DFT results

compound  space group  functional  result  lab value
ZnPt4Si3  No. 6  r²SCAN  crystal density 12.80 g/cm³; E_compound − E_competing phases -28 meV atom⁻¹; E_coh per atom 5.48 eV/atom; N(EF) 0.21 per eV per atom  -
Ca2OBr2  No. 72  r²SCAN, without spin-orbit coupling, over all directions  average electron effective mass 0.61 m0  -
Ta2HgBa3O9  No. 164  r²SCAN  computed bandgap energy 3.67 eV  -
Fe2O3  No. 141  r²SCAN+U  crystal density 4.80 g/cm³; E_compound − E_competing phases 53 meV atom⁻¹  Fe2O3 (α, R-3c): density 5.24 g/cm³ (mineral)